Simulation summary

At the r2SCAN+SOC level, n-type conduction in RhAsSe [No. 198] (remark: The undoped crystal's own electrons and holes change the coefficient by 10 μV/K or more up to 10¹⁹ per cm³ at 900 K, and the second set's often at heavier doping and lower temperature too. Those values hang on the gap, and on giving electrons and holes the same relaxation time. r2SCAN usually makes a gap too narrow. HSE06 gives these bands a gap of 1.47 eV) shows a Seebeck coefficient at 900 K (doping 1e+18 per cm³) of -252 μV/K, a Seebeck coefficient at 900 K (doping 1e+19 per cm³) of -601 μV/K, a Seebeck coefficient at 900 K (doping 1e+20 per cm³) of -418 μV/K and a Seebeck coefficient at 900 K (doping 1e+21 per cm³) of -229 μV/K. According to HSE06+SOC, n-type conduction in C6H6CdINO3 [No. 2] (remark: The electrons are so heavy that they may hop rather than move in bands, which the calculation assumes) has a Seebeck coefficient at 900 K (doping 1e+18 per cm³) of -749 μV/K, a Seebeck coefficient at 900 K (doping 1e+19 per cm³) of -550 μV/K, a Seebeck coefficient at 900 K (doping 1e+20 per cm³) of -351 μV/K and a Seebeck coefficient at 900 K (doping 1e+21 per cm³) of -148 μV/K. According to r2SCAN+SOC, n-type conduction in CdSb-type ZnAs (remark: The undoped crystal's own electrons and holes change the coefficient by 10 μV/K or more up to 10¹⁸ per cm³ at 600 K and up to 10¹⁹ at 900 K, and the second set's often at heavier doping and lower temperature too. Those values hang on the gap, and on giving electrons and holes the same relaxation time. r2SCAN usually makes a gap too narrow. HSE06 gives these bands a gap of 0.90 eV) has a Seebeck coefficient at 900 K (doping 1e+18 per cm³) of -250 μV/K, a Seebeck coefficient at 900 K (doping 1e+19 per cm³) of -403 μV/K, a Seebeck coefficient at 900 K (doping 1e+20 per cm³) of -233 μV/K and a Seebeck coefficient at 900 K (doping 1e+21 per cm³) of -92 μV/K. According to HSE06+SOC, p-type conduction in In2Zn3F8 [No. 12] has a Seebeck coefficient at 900 K (doping 1e+18 per cm³) of 712 μV/K, a Seebeck coefficient at 900 K (doping 1e+19 per cm³) of 514 μV/K, a Seebeck coefficient at 900 K (doping 1e+20 per cm³) of 317 μV/K and a Seebeck coefficient at 900 K (doping 1e+21 per cm³) of 129 μV/K. According to r2SCAN+SOC, n-type conduction in Ga2InAg3Se6 [No. 82] (remark: The undoped crystal's own electrons and holes change the coefficient by 10 μV/K or more up to 10¹⁸ per cm³ at 900 K, and the second set's often at heavier doping and lower temperature too. Those values hang on the gap, and on giving electrons and holes the same relaxation time. r2SCAN usually makes a gap too narrow. HSE06 gives these bands a gap of 1.21 eV) has a Seebeck coefficient at 900 K (doping 1e+18 per cm³) of -326 μV/K, a Seebeck coefficient at 900 K (doping 1e+19 per cm³) of -171 μV/K and a Seebeck coefficient at 900 K (doping 1e+20 per cm³) of -59 μV/K. At the HSE06+SOC level, n-type conduction in BiZnBa2Sb [No. 36] shows a Seebeck coefficient at 900 K (doping 1e+18 per cm³) of -74 μV/K, a Seebeck coefficient at 900 K (doping 1e+19 per cm³) of -209 μV/K and a Seebeck coefficient at 900 K (doping 1e+20 per cm³) of -155 μV/K. According to HSE06+SOC, p-type conduction in anorpiment (As2S3) has a Seebeck coefficient at 900 K (doping 1e+18 per cm³) of 667 μV/K, a Seebeck coefficient at 900 K (doping 1e+19 per cm³) of 469 μV/K, a Seebeck coefficient at 900 K (doping 1e+20 per cm³) of 274 μV/K and a Seebeck coefficient at 900 K (doping 1e+21 per cm³) of 100 μV/K. According to r2SCAN+SOC, n-type conduction in BeGeAsP [No. 24] (remark: The undoped crystal's own electrons and holes change the coefficient by 10 μV/K or more up to 10¹⁸ per cm³ at 900 K, and the second set's often at heavier doping and lower temperature too. Those values hang on the gap, and on giving electrons and holes the same relaxation time. r2SCAN usually makes a gap too narrow. HSE06 gives these bands a gap of 1.32 eV) has a Seebeck coefficient at 900 K (doping 1e+18 per cm³) of -541 μV/K, a Seebeck coefficient at 900 K (doping 1e+19 per cm³) of -416 μV/K, a Seebeck coefficient at 900 K (doping 1e+20 per cm³) of -234 μV/K and a Seebeck coefficient at 900 K (doping 1e+21 per cm³) of -110 μV/K. According to r2SCAN+SOC, p-type conduction in AgP3S6 [No. 13] has a Seebeck coefficient at 900 K (doping 1e+18 per cm³) of 768 μV/K, a Seebeck coefficient at 900 K (doping 1e+19 per cm³) of 570 μV/K, a Seebeck coefficient at 900 K (doping 1e+20 per cm³) of 372 μV/K and a Seebeck coefficient at 900 K (doping 1e+21 per cm³) of 179 μV/K. According to HSE06+SOC, p-type conduction in YLa2SbO7 [No. 74] has a Seebeck coefficient at 900 K (doping 1e+18 per cm³) of 705 μV/K, a Seebeck coefficient at 900 K (doping 1e+19 per cm³) of 506 μV/K, a Seebeck coefficient at 900 K (doping 1e+20 per cm³) of 310 μV/K and a Seebeck coefficient at 900 K (doping 1e+21 per cm³) of 128 μV/K. According to r2SCAN+SOC, p-type conduction in Sc2Se2S [No. 12] (remark: The undoped crystal's own electrons and holes change the coefficient by 10 μV/K or more up to 10¹⁸ per cm³ at 900 K, and the second set's often at heavier doping and lower temperature too. Those values hang on the gap, and on giving electrons and holes the same relaxation time. r2SCAN usually makes a gap too narrow. HSE06 gives these bands a gap of 1.41 eV) has a Seebeck coefficient at 900 K (doping 1e+18 per cm³) of 436 μV/K, a Seebeck coefficient at 900 K (doping 1e+19 per cm³) of 414 μV/K, a Seebeck coefficient at 900 K (doping 1e+20 per cm³) of 229 μV/K and a Seebeck coefficient at 900 K (doping 1e+21 per cm³) of 98 μV/K. At the r2SCAN+SOC level, n-type conduction in CaO2 [No. 15] shows a Seebeck coefficient at 900 K (doping 1e+18 per cm³) of -853 μV/K, a Seebeck coefficient at 900 K (doping 1e+19 per cm³) of -654 μV/K, a Seebeck coefficient at 900 K (doping 1e+20 per cm³) of -456 μV/K and a Seebeck coefficient at 900 K (doping 1e+21 per cm³) of -256 μV/K. At the r2SCAN+SOC level, p-type conduction in K3Ta3O12B2 [No. 189] (remark: The holes are so heavy that they may hop rather than move in bands, which the calculation assumes) shows a Seebeck coefficient at 900 K (doping 1e+18 per cm³) of 872 μV/K, a Seebeck coefficient at 900 K (doping 1e+19 per cm³) of 674 μV/K, a Seebeck coefficient at 900 K (doping 1e+20 per cm³) of 476 μV/K and a Seebeck coefficient at 900 K (doping 1e+21 per cm³) of 280 μV/K. At the HSE06+SOC level, p-type conduction in L12 Al3Y shows a Seebeck coefficient at 900 K (doping 1e+18 per cm³) of 0 μV/K, a Seebeck coefficient at 900 K (doping 1e+19 per cm³) of 0 μV/K, a Seebeck coefficient at 900 K (doping 1e+20 per cm³) of 0 μV/K and a Seebeck coefficient at 900 K (doping 1e+21 per cm³) of -1 μV/K. According to r2SCAN+SOC, electrons in RbC2N7O6 [P-1] (remark: The electrons are so heavy that they may hop rather than move in bands, which the calculation assumes) has a Seebeck coefficient at 900 K (doping 1e+18 per cm³) of -810 μV/K, a Seebeck coefficient at 900 K (doping 1e+19 per cm³) of -611 μV/K, a Seebeck coefficient at 900 K (doping 1e+20 per cm³) of -413 μV/K and a Seebeck coefficient at 900 K (doping 1e+21 per cm³) of -215 μV/K. At the HSE06+SOC level, p-type conduction in C10H26IKN2O6 [No. 2] (remark: The holes are so heavy that they may hop rather than move in bands, which the calculation assumes) shows a Seebeck coefficient at 900 K (doping 1e+18 per cm³) of 782 μV/K, a Seebeck coefficient at 900 K (doping 1e+19 per cm³) of 583 μV/K, a Seebeck coefficient at 900 K (doping 1e+20 per cm³) of 384 μV/K and a Seebeck coefficient at 900 K (doping 1e+21 per cm³) of 179 μV/K. At the HSE06+SOC level, p-type conduction in SrC2O4·H2O [No. 2] (remark: The holes are so heavy that they may hop rather than move in bands, which the calculation assumes) shows a Seebeck coefficient at 900 K (doping 1e+18 per cm³) of 847 μV/K, a Seebeck coefficient at 900 K (doping 1e+19 per cm³) of 649 μV/K, a Seebeck coefficient at 900 K (doping 1e+20 per cm³) of 450 μV/K and a Seebeck coefficient at 900 K (doping 1e+21 per cm³) of 251 μV/K. According to HSE06+SOC, holes in CdCl2-type CdBr2 [R-3m] has a Seebeck coefficient at 900 K (doping 1e+18 per cm³) of 848 μV/K, a Seebeck coefficient at 900 K (doping 1e+19 per cm³) of 650 μV/K, a Seebeck coefficient at 900 K (doping 1e+20 per cm³) of 452 μV/K and a Seebeck coefficient at 900 K (doping 1e+21 per cm³) of 254 μV/K. According to HSE06+SOC, n-type conduction in ordered ZnSe0.5S0.5 [No. 115] has a Seebeck coefficient at 900 K (doping 1e+18 per cm³) of -414 μV/K, a Seebeck coefficient at 900 K (doping 1e+19 per cm³) of -224 μV/K and a Seebeck coefficient at 900 K (doping 1e+20 per cm³) of -79 μV/K. According to HSE06+SOC, n-type conduction in Ir2CaP2 [No. 154] has a Seebeck coefficient at 900 K (doping 1e+18 per cm³) of -86 μV/K, a Seebeck coefficient at 900 K (doping 1e+19 per cm³) of -205 μV/K, a Seebeck coefficient at 900 K (doping 1e+20 per cm³) of -330 μV/K and a Seebeck coefficient at 900 K (doping 1e+21 per cm³) of -157 μV/K. According to r2SCAN+SOC, holes in Ba2Zr3O8 [C2/m] has a Seebeck coefficient at 900 K (doping 1e+18 per cm³) of 853 μV/K, a Seebeck coefficient at 900 K (doping 1e+19 per cm³) of 655 μV/K, a Seebeck coefficient at 900 K (doping 1e+20 per cm³) of 456 μV/K and a Seebeck coefficient at 900 K (doping 1e+21 per cm³) of 258 μV/K. According to r2SCAN+SOC, p-type conduction in LaTe2 [No. 28] (remark: The undoped crystal's own electrons and holes change the coefficient by 10 μV/K or more up to 10²⁰ per cm³ at 300 K, up to 10²⁰ at 600 K and up to 10²⁰ at 900 K, and the second set's often at heavier doping and lower temperature too. Those values hang on the overlap, and on giving electrons and holes the same relaxation time. r2SCAN can close a real gap. HSE06 gives these bands no gap) has a Seebeck coefficient at 900 K (doping 1e+18 per cm³) of 72 μV/K, a Seebeck coefficient at 900 K (doping 1e+19 per cm³) of 74 μV/K, a Seebeck coefficient at 900 K (doping 1e+20 per cm³) of 82 μV/K and a Seebeck coefficient at 900 K (doping 1e+21 per cm³) of 38 μV/K. According to r2SCAN+SOC, p-type conduction in YSc3B4O12 [No. 2] has a Seebeck coefficient at 900 K (doping 1e+18 per cm³) of 848 μV/K, a Seebeck coefficient at 900 K (doping 1e+19 per cm³) of 649 μV/K, a Seebeck coefficient at 900 K (doping 1e+20 per cm³) of 451 μV/K and a Seebeck coefficient at 900 K (doping 1e+21 per cm³) of 254 μV/K. At the r2SCAN+SOC level, n-type conduction in Al10MgO16 [No. 160] shows a Seebeck coefficient at 900 K (doping 1e+18 per cm³) of -521 μV/K, a Seebeck coefficient at 900 K (doping 1e+19 per cm³) of -325 μV/K and a Seebeck coefficient at 900 K (doping 1e+20 per cm³) of -145 μV/K. At the r2SCAN+SOC level, holes in YInSeS [P-6m2] (remark: The undoped crystal's own electrons and holes change the coefficient by 10 μV/K or more up to 10¹⁸ per cm³ at 900 K, and the second set's often at heavier doping and lower temperature too. Those values hang on the gap, and on giving electrons and holes the same relaxation time. r2SCAN usually makes a gap too narrow. HSE06 gives these bands a gap of 1.16 eV) shows a Seebeck coefficient at 900 K (doping 1e+18 per cm³) of 470 μV/K, a Seebeck coefficient at 900 K (doping 1e+19 per cm³) of 294 μV/K and a Seebeck coefficient at 900 K (doping 1e+20 per cm³) of 118 μV/K. At the HSE06+SOC level, holes in Cu2ZrTeSe2 [C2/m] shows a Seebeck coefficient at 900 K (doping 1e+18 per cm³) of 225 μV/K, a Seebeck coefficient at 900 K (doping 1e+19 per cm³) of 315 μV/K and a Seebeck coefficient at 900 K (doping 1e+20 per cm³) of 146 μV/K. According to r2SCAN+SOC, p-type conduction in Ca7H12Cl2 [No. 174] (remark: The holes are so heavy that they may hop rather than move in bands, which the calculation assumes) has a Seebeck coefficient at 900 K (doping 1e+18 per cm³) of 834 μV/K, a Seebeck coefficient at 900 K (doping 1e+19 per cm³) of 636 μV/K, a Seebeck coefficient at 900 K (doping 1e+20 per cm³) of 437 μV/K and a Seebeck coefficient at 900 K (doping 1e+21 per cm³) of 237 μV/K. According to r2SCAN+SOC, electrons in BaCaSn [Pnma] (remark: The undoped crystal's own electrons and holes change the coefficient by 10 μV/K or more up to 10¹⁸ per cm³ at 600 K and up to 10¹⁹ at 900 K, and the second set's often at heavier doping and lower temperature too. Those values hang on the gap, and on giving electrons and holes the same relaxation time. r2SCAN usually makes a gap too narrow. HSE06 gives these bands a gap of 0.57 eV) has a Seebeck coefficient at 900 K (doping 1e+18 per cm³) of -193 μV/K, a Seebeck coefficient at 900 K (doping 1e+19 per cm³) of -263 μV/K, a Seebeck coefficient at 900 K (doping 1e+20 per cm³) of -188 μV/K and a Seebeck coefficient at 900 K (doping 1e+21 per cm³) of -94 μV/K. At the HSE06+SOC level, n-type conduction in rutile PtO2 shows a Seebeck coefficient at 900 K (doping 1e+18 per cm³) of -427 μV/K, a Seebeck coefficient at 900 K (doping 1e+19 per cm³) of -365 μV/K, a Seebeck coefficient at 900 K (doping 1e+20 per cm³) of -217 μV/K and a Seebeck coefficient at 900 K (doping 1e+21 per cm³) of -152 μV/K. According to r2SCAN+SOC, n-type conduction in Y2CaS4 [No. 62] has a Seebeck coefficient at 900 K (doping 1e+18 per cm³) of -569 μV/K, a Seebeck coefficient at 900 K (doping 1e+19 per cm³) of -371 μV/K and a Seebeck coefficient at 900 K (doping 1e+20 per cm³) of -183 μV/K. According to HSE06+SOC, n-type conduction in V2ZnBaO7 [No. 14] (remark: The electrons are so heavy that they may hop rather than move in bands, which the calculation assumes) has a Seebeck coefficient at 900 K (doping 1e+18 per cm³) of -812 μV/K, a Seebeck coefficient at 900 K (doping 1e+19 per cm³) of -614 μV/K, a Seebeck coefficient at 900 K (doping 1e+20 per cm³) of -415 μV/K and a Seebeck coefficient at 900 K (doping 1e+21 per cm³) of -214 μV/K. According to HSE06+SOC, n-type conduction in Nb3LaO9 [No. 11] has a Seebeck coefficient at 900 K (doping 1e+18 per cm³) of -746 μV/K, a Seebeck coefficient at 900 K (doping 1e+19 per cm³) of -548 μV/K, a Seebeck coefficient at 900 K (doping 1e+20 per cm³) of -351 μV/K and a Seebeck coefficient at 900 K (doping 1e+21 per cm³) of -164 μV/K.